Simulation summary

Compound; Space group; System; Theory; Remark; Result; expt.
cobalt(II) selenide; -; 2D sheet; GGA-PBE; -; net spin moment 0.22 Bohr magnetons per atom; -
Al2 N1 P1; P-3m1; -; LDA; -; "density of electronic states g(E) within roughly 0.2 eV on either side of the Fermi level 0.282 states/eV per atom; ⟨vF⟩ 10.37 10⁵ m/s"; -
Ga1 N4 Sc2 Y1; R-3m; -; r²SCAN; -; calculated band gap Eg 0.87 eV; -
Ge2 N4 Si1 Ti1; I-4; -; r²SCAN; doubtful; ΔEf -0.28 eV atom⁻¹; -
Br6 Ge1 Pb1; P312; -; SevenNet-l3i5+D3(BJ) (machine-learned potential); -; ΔEf -0.84 eV atom⁻¹; -
monoclinic potassium hexachlorostannate(IV); -; +0.8% biaxial strain parallel to (010); GGA-PBEsol; doubtful; hole effective mass (harmonic mean over directions) 2.815 mₑ; -
Au1 Cu1 Ti2; P4mm; -; GGA-PBE; -; volume per atom 15.8 Å³ per atom; -
As1 Au2 Bi1 O8; C2; -; GGA-PBE; -; mean distance d_avg of the 4 nearest atoms from the Bi site 2.110 Å; -
Se1 Te1 Zn2; P3m1; -; LDA; -; calculated band gap Eg 0.53 eV; ZnSe0.5Te0.5 (alloy, F-43m): band gap = 2.12 eV
S1 Sn3 Te2; I4/mmm; -; GGA-PBE; -; calculated band gap Eg 0.00 eV; -
IrRh2Sn; I4/mmm; +2.4% uniaxial strain along [001]; GGA-PBEsol; -; "density of electronic states g(E) within roughly 0.2 eV on either side of the Fermi level 1.182 states/eV per atom; ⟨vF⟩ 2.240 10⁵ m/s; energy difference ΔE with respect to the unstrained lattice 6.085 meV atom⁻¹; stress along the uniaxial loading direction (positive for tension) 5.562 GPa"; -
YScIn2N4; Cm; -; SevenNet-0 (machine-learned potential); -; lowest optical-branch frequency at the BZ center (negative for an imaginary mode) 107.8 1/cm; -